DFT results

Compound; System; Method; Remark; Average length of the bonds undergoing the stretching vibration [Å]
α-cristobalite SiO2(101) slab bearing 4.9 single silanols (≡Si-OH) per square nanometer of surface; band of the Hf-Cl stretch of Cl bonded to Hf (2 modes per cell) at the reacting site after the step O-HfCl3* + H2Se → O-HfCl2(SeH)* + HCl (earlier: HfCl4 binds at O-H and loses Cl as HCl), 1.6 nm² cell; rev-vdW-DF2; the product may have lower forms; 2.350